DFT results

Ge$_2$Pt$_2$Zn (P$\bar{3}$m1, trigonal) was studied in HSE06, where its E$_{form}$ equals -0.44 eV atom⁻¹. Within r²SCAN, Hf$_6$P$_2$TiZr (P4/mmm, tetragonal) is found to have a D(E) averaged from about 0.2 eV below to about 0.2 eV above E$_F$ of 0.606 states/eV per atom, a spin polarization near E$_F$ of -12.71 % and a maximum atom-resolved spin moment of 0.965 Bohr magnetons. Within B3LYP, hafnium(IV) sulfide (Pnma, orthorhombic) is found to have a calculated min. direct gap of 1.779 eV. Cu$_8$Pb (I4/mmm, tetragonal) was studied in SevenNet-0 (machine-learned potential), where its C$_{44}$ equals 29.99 GPa and its VRH Poisson's ratio equals 0.418. Within WC, InLa$_2$NSc (P4/mmm, tetragonal) is found to have a D(E) averaged from about 0.2 eV below to about 0.2 eV above E$_F$ of 0.737 states/eV per atom. Within r²SCAN, Au6InGe (I4/mmm) is found to have a cell length a of 5.129 Å, a c of 11.23 Å, a density of 15.39 g/cm^3 and an avg. NN distance r$_{NN}$ of 2.796 Å. O$_5$Sr$_2$Ti$_2$ (P4/mmm, tetragonal) was studied in PBEsol, where its D(E) averaged from about 0.2 eV below to about 0.2 eV above E$_F$ equals 0.416 states/eV per atom, its Voigt–Reuss–Hill shear modulus equals 80.70 GPa, its VRH Young's modulus equals 203.6 GPa, its C$_{11}$ equals 313.6 GPa, its C$_{12}$ equals 140.6 GPa and its C$_{13}$ equals 72.78 GPa. CrS$_6$Ta$_2$ (P$\bar{3}$1m, trigonal) was studied in r2SCAN+D3(BJ), where its E$_{form}$ equals -1.17 eV atom⁻¹.